Computed values

ScCu2TaO6 (R3) by AM05 (remark: doubtful) → net moment 0.19 μB/atom
NpCuPO (P4/nmm) by HSE → net moment 0.75 μB/atom